Computed values

OH-terminated amorphous SiO₂ (4.1 OH nm⁻²), band of the O-H stretch of weakly hydrogen-bonded OH bonded to Si (one mode per cell), 1.5 nm² cell / rev-vdW-DF2 (remark: such values missed their lab check in r2SCAN+rVV10; one small patch, and a learned potential made the glass) / harmonic wavenumber: 3609 cm-1